{"compound": "monoclinic PuPbK2Br8", "space_group": "P2/m, no. 10", "method": "r²SCAN+rVV10", "nearest neighbours (Pu–Br) [Å]": 2.73, "nearest neighbours (Pb–Br) [Å]": 2.90, "nearest neighbours (K–Br) [Å]": 3.11}
{"compound": "monoclinic WTa2SeS5", "space_group": "Cm, no. 8", "method": "r²SCAN+rVV10", "nearest neighbours (W–S) [Å]": 2.42, "nearest neighbours (Ta–S) [Å]": 2.45, "nearest neighbours (W–Se) [Å]": 2.55}
{"compound": "orthorhombic Al3Pd4Sr2", "space_group": "Cmce, no. 64", "method": "DFT (r2SCAN)", "nearest neighbours (Pd–Al) [Å]": 2.55, "nearest neighbours (Sr–Pd) [Å]": 3.02}
{"compound": "tetragonal AuFeHf2", "space_group": "P4/mmm, no. 123", "method": "DFT (r2SCAN)", "nearest neighbours (Hf–Fe) [Å]": 2.75, "nearest neighbours (Hf–Au) [Å]": 2.95}
{"compound": "rhombohedral Co4TaTi3", "space_group": "R-3m, no. 166", "method": "DFT (r2SCAN)", "nearest neighbours (Ti–Co) [Å]": 2.57, "nearest neighbours (Ta–Co) [Å]": 2.61}
{"compound": "cubic PaCr4Zn3O12", "space_group": "Im-3, no. 204", "method": "r²SCAN+U", "nearest neighbours (Cr–O) [Å]": 1.94, "nearest neighbours (Zn–O) [Å]": 2.02, "nearest neighbours (Pa–O) [Å]": 2.51}
{"compound": "orthorhombic InMg2", "space_group": "Immm, no. 71", "method": "DFT (r2SCAN)", "nearest neighbours (Mg–Mg) [Å]": 3.09, "nearest neighbours (Mg–In) [Å]": 3.13}
{"compound": "rhombohedral Y3CaSr3Te8", "space_group": "R-3m, no. 166", "method": "r²SCAN+rVV10", "nearest neighbours (Y–Te) [Å]": 3.08, "nearest neighbours (Ca–Te) [Å]": 3.18, "nearest neighbours (Sr–Te) [Å]": 3.27}
{"compound": "monoclinic Au4Pd2Hf", "space_group": "C2/m, no. 12", "method": "DFT (r2SCAN)", "nearest neighbours (Au–Au) [Å]": 2.82, "nearest neighbours (Hf–Pd) [Å]": 2.82, "nearest neighbours (Pd–Au) [Å]": 2.84}
{"compound": "monoclinic PuCuBr5", "space_group": "C2/c, no. 15", "method": "r²SCAN+U+rVV10", "nearest neighbours (Cu–Br) [Å]": 2.40, "nearest neighbours (Pu–Br) [Å]": 2.73}
{"compound": "Sr2MnRh4Sn3", "space_group": "P-4m2", "method": "DFT (r2SCAN)", "nearest neighbours (Mn–Rh) [Å]": 2.62, "nearest neighbours (Rh–Sn) [Å]": 2.62, "nearest neighbours (Sr–Sn) [Å]": 3.41}
{"compound": "rhombohedral Rh3NiB3", "space_group": "R-3, no. 148", "method": "DFT (r2SCAN)", "nearest neighbours (B–B) [Å]": 1.95, "nearest neighbours (Ni–B) [Å]": 2.08, "nearest neighbours (Rh–B) [Å]": 2.10}
{"compound": "orthorhombic Al3Au4La2", "space_group": "Cmce, no. 64", "method": "DFT (r2SCAN)", "nearest neighbours (Au–Al) [Å]": 2.62, "nearest neighbours (La–Au) [Å]": 3.13}
{"compound": "Rb3Cu2InF9", "space_group": "C2/m", "method": "r²SCAN+U", "nearest neighbours (Cu–F) [Å]": 1.98, "nearest neighbours (In–F) [Å]": 2.08, "nearest neighbours (Rb–F) [Å]": 2.86}
{"compound": "FrLiCdPo2", "space_group": "I-4m2", "method": "r²SCAN+rVV10", "nearest neighbours (Cd–Po) [Å]": 2.94, "nearest neighbours (Li–Po) [Å]": 2.94, "nearest neighbours (Fr–Po) [Å]": 4.06}
{"compound": "monoclinic ZnSrTlBr5", "space_group": "C2/c, no. 15", "method": "r²SCAN+rVV10", "nearest neighbours (Zn–Br) [Å]": 2.41, "nearest neighbours (Sr–Br) [Å]": 2.91, "nearest neighbours (Tl–Br) [Å]": 3.16}